Computed values

Compound & Symmetry & Functional & Result \\
\hline
InPd$_{2}$SbBi & No. 12 & r²SCAN & density 9.612 g/cm³; mean distance to the nearest neighbour 2.738 Å; lattice constant a 13.60 Å; lattice constant b 4.379 Å; lattice constant c 9.989 Å; β of the conventional cell 130.1 ° \\
Li3Ag3Au5 & Cm & r²SCAN & density 12.18 g/cm³; mean distance to the nearest neighbour 2.815 Å; lattice constant a 9.023 Å; lattice constant b 4.056 Å; lattice constant c 10.24 Å; β of the conventional cell 104.9 ° \\
Sn9Ge3Si8 & C2 & r²SCAN & density 4.682 g/cm³; mean distance to the nearest neighbour 2.548 Å; lattice constant a 5.975 Å; lattice constant b 30.02 Å; lattice constant c 5.975 Å; β of the conventional cell 90.21 ° \\
Ta$_{4}$Nb$_{4}$Ru & No. 139 & r²SCAN & density 12.63 g/cm³; mean distance to the nearest neighbour 2.807 Å; lattice constant a 9.795 Å; lattice constant c 3.278 Å; mean distance from Ta to its 8 nearest neighbours 2.836 Å; mean distance from Nb to its 8 nearest neighbours 2.836 Å \\
CsBrClF & No. 186 & HSE & density 2.802 g/cm³; mean distance to the nearest neighbour 2.356 Å; lattice constant a 5.085 Å; lattice constant c 14.14 Å; mean distance from F to its nearest neighbour 2.069 Å; mean distance from Cl to its nearest neighbour 2.283 Å \\
Sc$_{3}$AlGe$_{2}$Se$_{2}$ & No. 139 & r²SCAN & density 4.702 g/cm³; mean distance to the nearest neighbour 2.629 Å; lattice constant a 5.566 Å; lattice constant c 10.60 Å; mean distance from Sc to its 6 nearest neighbours 2.749 Å; mean distance from Al to its 6 nearest neighbours 2.710 Å \\
Cu$_{4}$ZnCdGe$_{2}$Se$_{8}$ & No. 38 & r²SCAN & density 5.587 g/cm³; mean distance to the nearest neighbour 2.418 Å; lattice constant a 8.034 Å; lattice constant b 8.024 Å; lattice constant c 11.15 Å; mean distance from Zn to its 4 nearest neighbours 2.503 Å \\
Ta$_{2}$WTeS$_{5}$ & No. 8 & r2SCAN+D3(BJ) & density 7.407 g/cm³; mean distance to the nearest neighbour 2.445 Å; lattice constant a 13.68 Å; lattice constant b 3.365 Å; lattice constant c 8.810 Å; β of the conventional cell 112.8 ° \\